crystal; space group; system; lab value; method; remark; result
phenakite-type Be₂GeO₄; -; (21-31) facet; -; DFT-r2SCAN; -; ionization energy 7.80 eV
O33 V1 W11; #1; -; -; DFT-r2SCAN; -; volume 13.6 Å³ per atom
Ca4 Na2 O10; #14; -; -; DFT-HSE06; -; calculated band gap 4.64 eV
O3 Sc1 Y1; #73; -; O3 Sc1 Y1 (amorphous): band gap = 6.0 eV (film); DFT-HSE06; -; "calculated least direct gap 5.64 eV; calculated band gap with spin-orbit coupling 5.61 eV"
B1 K1 O5 Te1; #33; (001) facet; -; DFT-r2SCAN; -; surface energy 0.81 J/m²
YThRu2; Amm2; -; -; DFT-r2SCAN; -; volume 21.6 Å³ per atom
Ag1 Ge1 In1 S4; #82; (100) facet; -; DFT-r2SCAN; -; surface energy 0.79 J/m²
InAl2As3; Cmc21; -; -; r²SCAN+rVV10; -; "shear modulus 38 GPa; Young's modulus 96 GPa"
B1 Ba3 N3; #123; (110) facet; -; DFT-r2SCAN; -; ionization energy 2.18 eV
N2 Te1 Zr2; #62; -; -; r²SCAN+rVV10; -; "shear modulus 44 GPa; Young's modulus 115 GPa"
RbTa7Mo2N10; Amm2; -; -; r²SCAN+rVV10; -; magnetic moment 0.00 μB per atom
Na3 Se4 V1; #122; -; -; r²SCAN+rVV10; -; "density 3.66 g/cm³; energy above competing phases -23 meV/atom; cohesive energy 3.48 eV/atom"
O6 Pd1 V2; #2; -; -; r²SCAN+U; -; formation energy -1.91 eV per atom
ThTi6S14; R-3; -; -; HSE06+D3; -; magnetic moment 0.00 μB per atom
LiAgZn4Al2O8; Pc; -; -; DFT-r2SCAN; -; magnetic moment 0.00 μB per atom
Bi1 Ga1 S3; #8; -; -; r²SCAN+rVV10; -; magnetic moment 0.00 μB per atom
S4 Si1; #116; -; -; DFT-r2SCAN; -; formation energy -0.32 eV per atom
Ge4 Pt1 Rh1; #123; Hᵢ; -; DFT-r2SCAN; -; "binding energy of one added H atom -0.95 eV; volume that one added H atom takes up 3.8 Å³; change of the cell's net moment with one H atom added 0.00 μB"
As2 Ca2 O7; #227; -; -; DFT-HSE06; -; formation energy -1.92 eV per atom
Mg3Hg2Be5F20; I41/a; -; -; DFT-HSE06; -; calculated band gap 5.98 eV
double perovskite Ca₂MgTeO₆; -; -; -; DFT-HSE06; -; formation energy -2.37 eV per atom
Hf20 N40 Zn19; #8; (20-1) facet; -; DFT-r2SCAN; may be polar; surface energy 1.65 J/m²
S1 Sc3 Te1; #11; (101) facet; -; DFT-r2SCAN; -; surface energy 0.86 J/m²
C3 N4 Ti8; #212; -; -; DFT-r2SCAN; -; bulk modulus 245 GPa
CaBe2N2; I4/mcm; -; -; DFT-HSE06; -; calculated least direct gap 3.79 eV
I2 Mo2 Te1; #63; -; -; DFT-HSE06; -; band gap of a free layer in HSE06 0.86 eV
O16 Rb1 Sb1 Te3 Zn4; #10; -; -; DFT-r2SCAN; -; "density 5.45 g/cm³; cohesive energy 3.82 eV/atom"
Al1 H1 O4 Te1; #11; -; -; r²SCAN+D4; -; "shear modulus 46 GPa; Young's modulus 108 GPa"
Al3 Br2 Li3 Sb2 Te2; #115; -; -; r²SCAN+rVV10; -; magnetic moment 0.00 μB per atom
Ba1 La1 N1 O3 Si1; #19; -; -; DFT-r2SCAN; -; "shear modulus 58 GPa; Young's modulus 149 GPa"
O7 Ti2 W1; #12; -; -; r²SCAN+U; -; formation energy -2.79 eV per atom
KNaSr3Ir8Si8; I4mm; -; -; DFT-r2SCAN; -; "mean surface energy of the equilibrium shape 0.37 J/m²; share of the equilibrium shape on its main form of face 83 %; flatness of the equilibrium shape 9.36; elongation of the equilibrium shape 1; sphericity of the equilibrium shape 0.46"